Calculated properties

Compound	Symmetry	System	lab value	Method	Remark	E_vac − EF [eV]
ZnSiS3	R3m	nanosheet, 1 layer	-	optB88-vdW	doubtful	6.53
calcium boride (CaB6)	Pm-3m	(110) facet, 5.9 Å film	CaB6 (Pm-3m): work function 2.86 eV (Richardson constant 2.6 A/cm2K2)	rSCAN	doubtful	5.21
WMo2	I4/mmm	(110) surface, 11.1 Å film	-	optB88-vdW	-	4.90
ordered NbAs0.75P0.25(010) surface	Cm	8.5 Å film	-	WC	-	4.45
bct elemental tin(100) surface	I4/mmm	9.9 Å film	Sn (I41/amd): work function 4.4 eV ((100) face)	GGA-PBEsol	-	4.25
ZrWC2(11-20) surface	P-6m2	7.6 Å film	-	GGA-PBEsol	-	3.45
RuIr(110) surface	P4/mmm	7.6 Å film	-	GGA-PBE	-	5.33
Pt2Si	I4/mmm	(101) surface, 9.9 Å film	Pt2Si (I4/mmm): work function 5.6 eV (approximate mid-value of reported values)	revPBE	-	4.69
MoRuAl4(100) surface	Cmmm	4.5 Å film	-	vdW-DF-cx	-	4.28
VCoSi	F-43m	(110) surface, 15.3 Å film	-	GGA-PBE	-	4.41
MoPt2-type VPt2(010) surface	-	3.8 Å film	-	revPBE	-	5.37
AgCu	P4/nmm	(110) surface, 5.9 Å film	-	DFT-LDA	doubtful: the k-mesh, or the interpolation on it, may be too coarse	4.93
VW3Ge2Si6(100) surface	C2/m	7.9 Å film	-	GGA-PBEsol	-	4.45
HfPdBi(110) surface	I4mm	14.3 Å film	-	rev-vdW-DF2	-	4.16
ScHfRu2(110) surface	P4/mmm	6.8 Å film	-	GGA-PBE	-	4.35
CsFe2SiAs(100) surface	I4mm	3.7 Å film	-	GGA-PBE	-	3.78